First-principles data

AlSiCN (space group P3m1, #156) was studied in MPB, on r²SCAN with the gap of HSE06, where its short-wavelength limit of anomalous group-velocity dispersion in a waveguide equals 525 nm.
Sr4ZrTi3O12 (space group I4mm) was studied in MPB, on r²SCAN with the gap of HSE06, where its short-wavelength limit of anomalous group-velocity dispersion in a waveguide equals 669 nm.
Within MPB, on r²SCAN with the gap of HSE06, Ba2TiSnO6 (space group Fm-3m, #225) is found to have a short-wavelength limit of anomalous group-velocity dispersion in a waveguide of 638 nm.
Within MPB, on r²SCAN with the gap of HSE06, chalcopyrite BeGeAs2 (remark: the shortest wavelength that was tried) is found to have a short-wavelength limit of anomalous group-velocity dispersion in a waveguide of 1063 nm.
Within MPB, on r²SCAN with the gap of G₀W₀@r²SCAN, wolframite InTaO4 (gap: G0W0) is found to have a short-wavelength limit of anomalous group-velocity dispersion in a waveguide of 558 nm.
CaPbTi2O6 (space group P4/mmm, #123) was studied in MPB, on r²SCAN with the gap of HSE06, where its short-wavelength limit of anomalous group-velocity dispersion in a waveguide equals 658 nm.
Within MPB, on r²SCAN with the gap of HSE06, La4Ga6O15 (space group Ima2, #46) is found to have a short-wavelength limit of anomalous group-velocity dispersion in a waveguide of 589 nm.
Within MPB, on r²SCAN with the gap of HSE06, Na4Sr2TiAs4 (space group Cc) is found to have a short-wavelength limit of anomalous group-velocity dispersion in a waveguide of 1042 nm.
SrIn2O4 (space group Pnma) was studied in MPB, on r²SCAN with the gap of HSE06, where its short-wavelength limit of anomalous group-velocity dispersion in a waveguide equals 659 nm.
Pb2TiO(AsO4)2 (space group C2/c, #15) was studied in MPB, on r²SCAN with the gap of HSE06, where its short-wavelength limit of anomalous group-velocity dispersion in a waveguide equals 716 nm.
koechlinite (Bi2MoO6) was studied in MPB, on r²SCAN with the gap of HSE06, where its short-wavelength limit of anomalous group-velocity dispersion in a waveguide equals 659 nm.
Li2TaNbO6 (space group R3, #146) was studied in MPB, on r²SCAN with the gap of HSE06, where its short-wavelength limit of anomalous group-velocity dispersion in a waveguide equals 615 nm.
weberite-type La3TaO7 (gap: own) was studied in MPB, on r²SCAN, where its short-wavelength limit of anomalous group-velocity dispersion in a waveguide equals 650 nm.
Within MPB, on r²SCAN with the gap of HSE06, AgGaOS (space group P21/c) is found to have a short-wavelength limit of anomalous group-velocity dispersion in a waveguide of 868 nm.
tetragonal SrBi2Nb2O9 was studied in MPB, on r²SCAN with the gap of HSE06, where its short-wavelength limit of anomalous group-velocity dispersion in a waveguide equals 617 nm.
Within MPB, on r²SCAN+rVV10 with the gap of HSE06, Hg2CdS3 (space group Cc) is found to have a short-wavelength limit of anomalous group-velocity dispersion in a waveguide of 1778 nm.
Sr2YTaO6 (space group Fm-3m) was studied in MPB, on r²SCAN with the gap of HSE06, where its short-wavelength limit of anomalous group-velocity dispersion in a waveguide equals 618 nm.
ilmenite AgSbO3 was studied in MPB, on r²SCAN with the gap of HSE06, where its short-wavelength limit of anomalous group-velocity dispersion in a waveguide equals 853 nm.
Within MPB, on r²SCAN with the gap of G₀W₀@r²SCAN, Ag2SiO3 (space group P212121) (gap: G0W0) is found to have a short-wavelength limit of anomalous group-velocity dispersion in a waveguide of 821 nm.
Within MPB, on r²SCAN, PbTi2O5 (space group C2) (gap: own) is found to have a short-wavelength limit of anomalous group-velocity dispersion in a waveguide of 734 nm.
Within MPB, on r²SCAN with the gap of HSE06, Sr2La2O5 (space group Cmce, #64) is found to have a short-wavelength limit of anomalous group-velocity dispersion in a waveguide of 595 nm.
Within MPB, on r²SCAN with the gap of HSE06, CaAl2O4 (space group P21/m, #11) is found to have a short-wavelength limit of anomalous group-velocity dispersion in a waveguide of 558 nm.